aluminum nitride, substitutional As impurity at the Al site, total spin moment of 1 μB in the -3 charge state and 0 μB in the -4 charge state / DD-r²SCAN (remark: one charge is never the lowest (negative U); an unsure charge correction; such values missed their lab check) / vertical defect-to-conduction-band transition energy, initial charge -4: 1.46 eV / photon energy of vertical emission on hole capture at charge -4, if radiative: 5.18 eV
gallium arsenide, substitutional O impurity at the As site neighboring a vacancy on the As sublattice, net magnetization 1 μB (q = -1), 0 μB (q = -2), metastable geometry for q = -1 / HISS (remark: one charge is never the lowest (negative U); the same atoms are lower as another defect; such values missed their lab check) / vertical defect-to-conduction-band transition energy, initial charge -2: 0.96 eV / photon energy of vertical emission on hole capture at charge -2, if radiative: 0.76 eV
HZO [Pc], substitutional Y impurity at the Zr site, total spin moment of 2 μB in the +1 charge state and 1 μB in the 0 charge state / HISS (remark: the same atoms are lower as another defect; the host also self-traps holes; such values missed their lab check) / vertical absorption energy for exciting a valence band electron to the defect at charge +1: 2.34 eV
cubic boron nitride, substitutional vanadium impurity at the B site, total spin moment of 2 μB in the 0 charge state and 3 μB in the -1 charge state / HSE06 (remark: such energies were too low in their lab check) / vertical defect-to-conduction-band transition energy, initial charge -1: 0.83 eV / photon energy of vertical emission on hole capture at charge -1, if radiative: 4.96 eV